DFT results

cubic perovskite potassium vanadium trifluoride | r²SCAN+U | formation energy -3.07 eV per atom
cubic ZrWTc2(1 1 1) surface (Fm-3m, No. 225) | DFT-r2SCAN | surface energy 3.04 J/m²
monoclinic LaMg2Cu2 (C2/m, No. 12) | DFT-r2SCAN | magnetic moment 0.00 μB per atom
tetragonal Fe3Co4Si (P4/mmm, No. 123) | DFT-r2SCAN | volume 11.2 Å³ per atom
tetragonal Ag2CdSiSe4 (I-42m, No. 121) | r²SCAN+rVV10 | density 5.52 g/cm³ | energy above competing phases 30 meV/atom | cohesive energy 3.32 eV/atom
triclinic Ba2MoO5 (P1, No. 1) | G0W0 with spin-orbit coupling | calculated band gap 5.09 eV
hexagonal Ti5CuSb3(11-22) surface (P6_3/mcm, No. 193) | DFT-r2SCAN | surface energy 1.45 J/m²
La4Au2O (I4/mmm) | DFT-r2SCAN | shear modulus 22 GPa | Young's modulus 60 GPa
rhombohedral TiVH4 (R-3m, No. 166) | DFT-PBEsol | bulk modulus 169 GPa
monoclinic Ca2CrNbO6(1 0 -1) surface (P2_1/c, No. 14) | DFT-r2SCAN | surface energy 1.52 J/m²
orthorhombic MgZnTe2 (Pmn2_1, No. 31) | a photovoltaic cell's simulation (drift-diffusion, with HSE06's gap and AMSET on r²SCAN's bands) | cell efficiency under the laser at 450 nm 61.8 % | fill factor under the laser at 450 nm 86 % | short-circuit current per watt under the laser at 450 nm 359 mA/W | open-circuit voltage under the laser at 450 nm 2.00 V
tetragonal NaCd2InTe4 (I-42m, No. 121) | r²SCAN+rVV10 | formation energy -0.60 eV per atom
tetragonal Fe4Pt (I4/m, No. 87) | DFT-r2SCAN | bulk modulus 197 GPa
tetragonal BeFeTe2 (P-4m2, No. 115) | r²SCAN+rVV10 | density 5.35 g/cm³ | energy above competing phases 108 meV/atom | cohesive energy 3.63 eV/atom
tetragonal HoTi2Ga4 (I4/mmm, No. 139), non-spin-polarized | DFT-r2SCAN | bulk modulus 107 GPa
C40 vanadium disilicide | PBEsol+DMFT at 600 K with a fixed double counting | magnetic ions' share of the states at the poorer edge of the gap by DMFT, taken as 0 if there is no gap or a wide band sets it 0.00 %
CuV3O8 (P-1) | r²SCAN+U | bulk modulus 60 GPa
tetragonal PdSbO4(3 1 0) surface (I4_1md, No. 109) | r²SCAN+rVV10 | surface energy 1.32 J/m²
Pd4AgTe (P21/m) | r²SCAN+rVV10 | shear modulus 34 GPa | Young's modulus 93 GPa
La2MgNiO6 (R-3) | DFT-HSE06 | Young's modulus in HSE06 195 GPa | shear modulus in HSE06 74 GPa | bulk modulus 167.7 GPa
tetragonal TmAgS2 (I4_1md, No. 109) | HSE06+D3 | formation energy -1.56 eV per atom
rock-salt gallium mononitride(3 3 1) surface | DFT-r2SCAN | surface energy 1.24 J/m²
orthorhombic Si2Te (Cmcm, No. 63) | G0W0 from HSE06 with spin-orbit coupling | inversion energy by G0W0 (negative if inverted) 0.80 eV | margin of the class by G0W0 0.80 eV
half-Heusler lithium zinc phosphide(2 1 1) surface | r²SCAN+rVV10 | surface energy 1.04 J/m²